Calculated properties

DFT-r2SCAN gives CoPd2NiGe4 (cobalt palladium nickel germanide) (Pm) a density of states within about 0.2 eV of the Fermi energy of 0.287 states/eV per atom.